1. the gas-phase reaction SiFCl3 → SiFCl2 + Cl: a collision-limit estimate on ωB97M-V//PBE0-D3(BJ) (remark: not checked against measurements) log10 of an upper bound on the high-pressure rate constant in s⁻¹ (200 °C) -34.7, log10 of an upper bound on the high-pressure rate constant in s⁻¹ (300 °C) -25.6, log10 of an upper bound on the high-pressure rate constant in s⁻¹ (400 °C) -19.2
2. gas-phase reaction Ga(OEt)3 → Ga(OEt)2 + OEt: a collision-limit estimate on CCSD(T)//PBE0-D3(BJ) (remark: not checked against measurements) log10 of an upper bound on the high-pressure rate constant in s⁻¹ (200 °C) -21.7, log10 of an upper bound on the high-pressure rate constant in s⁻¹ (300 °C) -14.3, log10 of an upper bound on the high-pressure rate constant in s⁻¹ (400 °C) -9.1
3. gas-phase reaction Ti(OiPr)4 → Ti(OiPr)3 + OiPr: a collision-limit estimate on ωB97M-V//PBE0-D3(BJ) (remark: not checked against measurements) log10 of an upper bound on the high-pressure rate constant in s⁻¹ (200 °C) -21.1, log10 of an upper bound on the high-pressure rate constant in s⁻¹ (300 °C) -13.5, log10 of an upper bound on the high-pressure rate constant in s⁻¹ (400 °C) -8.2
4. gas-phase reaction GaCl3(CO) → GaCl3 + CO: a collision-limit estimate on CCSD(T)//PBE0-D3(BJ) (remark: not checked against measurements; at the collision or kT/h limit) log10 of an upper bound on the high-pressure rate constant in s⁻¹ (200 °C) 13.0
5. gas-phase reaction Sb(NHtBu)3 → Sb(NHtBu)2 + NHtBu: a collision-limit estimate on ωB97M(2)//PBE0-D3(BJ) (remark: not checked against measurements) log10 of an upper bound on the high-pressure rate constant in s⁻¹ (200 °C) -8.7, log10 of an upper bound on the high-pressure rate constant in s⁻¹ (300 °C) -3.5, log10 of an upper bound on the high-pressure rate constant in s⁻¹ (400 °C) 0.1
6. the gas-phase reaction SiMe3(NH2) → SiMe3 + NH2: a collision-limit estimate on r²SCAN-D4//PBE0-D3(BJ) (remark: not checked against measurements) log10 of an upper bound on the high-pressure rate constant in s⁻¹ (200 °C) -28.8, log10 of an upper bound on the high-pressure rate constant in s⁻¹ (300 °C) -20.6, log10 of an upper bound on the high-pressure rate constant in s⁻¹ (400 °C) -14.9
7. gas-phase reaction AlMe2(NH2) → AlMe(NH2) + Me: a collision-limit estimate on ωB97M-V//PBE0-D3(BJ) (remark: not checked against measurements) log10 of an upper bound on the high-pressure rate constant in s⁻¹ (200 °C) -21.5, log10 of an upper bound on the high-pressure rate constant in s⁻¹ (300 °C) -14.5, log10 of an upper bound on the high-pressure rate constant in s⁻¹ (400 °C) -9.7
8. gas-phase reaction LaCp2(OiPr) → LaCp2 + OiPr: a collision-limit estimate on r²SCAN-D4//PBE0-D3(BJ) (remark: not checked against measurements) log10 of an upper bound on the high-pressure rate constant in s⁻¹ (200 °C) -32.3, log10 of an upper bound on the high-pressure rate constant in s⁻¹ (300 °C) -23.5, log10 of an upper bound on the high-pressure rate constant in s⁻¹ (400 °C) -17.3